Calculated properties

We ran PBEsol on Al3O6Sc [R3] and found that its compression modulus is 219 GPa.